We ran r2SCAN+rVV10 on a-Si0.16C0.63N0.07H0.14 (density 2.438 g/cm³) (remark: a learned potential made the glass) and found that its harmonic heat capacity (500 K) is 1.20 J/(g K) and its harmonic heat capacity (600 K) is 1.34 J/(g K).

When a-HfO2-MgO (molar ratio 81:19) is calculated with r2SCAN with HSE06's shift (remark: a learned potential made the glass), the calculated Tauc gap is 5.519 eV and the refractive index at 633 nm is 2.037.